Simulation summary

According to r2SCAN+rVV10, La$_6$RuIr$_2$Cl$_3$ (C2/m, #12) has a magnitude of the Ir quadrupole coupling constant of 434 MHz and a highest NQR transition frequency for Ir of 217 MHz.

According to r²SCAN, NbNiRhIr (Pmmm, #47) has a magnitude of the Ir quadrupole coupling constant of 227 MHz and a highest NQR transition frequency for Ir of 119 MHz.

At the r²SCAN level, LiTa$_3$Ir$_4$Sb$_4$ (I$\bar{4}$2m, #121) shows a magnitude of the Ir quadrupole coupling constant of 68.1 MHz and a highest NQR transition frequency for Ir of 37.8 MHz.

According to r²SCAN, CaIr$_2$Ga$_5$ (Immm, #71) has a magnitude of the Ir quadrupole coupling constant of 345 MHz and a highest NQR transition frequency for Ir of 191 MHz.

At the r²SCAN level, LaIr$_4$B$_4$ (P4$_2$/n, #86) shows a magnitude of the Ir quadrupole coupling constant of 242 MHz and a highest NQR transition frequency for Ir of 128 MHz.

According to r²SCAN, FeRhIr (P3m1, #156) has a magnitude of the Ir quadrupole coupling constant of 59.7 MHz and a highest NQR transition frequency for Ir of 29.8 MHz.

According to r2SCAN+rVV10, MgHg$_2$Te$_3$ (Cmc2$_1$, #36) has a magnitude of the Hg quadrupole coupling constant of 10.5 MHz and a highest NQR transition frequency for Hg of 5.46 MHz.

At the r²SCAN level, Hf3NiIr2ZnGa2 (Amm2) shows a magnitude of the Ir quadrupole coupling constant of 699 MHz and a highest NQR transition frequency for Ir of 350 MHz.

According to r²SCAN, Y$_4$RuIr$_2$ (R$\bar{3}$m, #166) has a magnitude of the Ir quadrupole coupling constant of 44.0 MHz and a highest NQR transition frequency for Ir of 22.0 MHz.

According to r²SCAN, FeRh$_2$Ir$_2$ (Immm, #71) has a magnitude of the Ir quadrupole coupling constant of 98.0 MHz and a highest NQR transition frequency for Ir of 52.6 MHz.

At the r²SCAN level, BaAuIn$_2$ (Cmcm, #63) shows a magnitude of the Au quadrupole coupling constant of 125 MHz and a highest NQR transition frequency for Au of 67.1 MHz.

At the r2SCAN+rVV10 level, Ba$_2$IrAgN (P4/mmm, #123) shows a magnitude of the Ir quadrupole coupling constant of 1145 MHz and a highest NQR transition frequency for Ir of 572 MHz.